Calculated properties

r2SCAN run on S replacing W at the (103)[010] STGB in C11b WSi2, A = 1.00 nm² per solute (remark: not checked against measurements) finished: E_seg,min (from a substitutional site in bulk WSi2, negative if bound) = -1.28 eV
r2SCAN run on B substituting for Si at the tetragonal WSi2(110)/N-terminated TiN(111) coincidence interface, on the most loosely packed Si site, 0.71 nm²/solute, 4:9 matched surface cells, rotated 0.2°, TiN strained by 1.2%/0.4% (remark: not checked against measurements; an idealized interface, with no sites tried inside the TiN) finished: solute segregation energy, referenced to a substitutional site in bulk WSi2 (negative values favour segregation) = 0.16 eV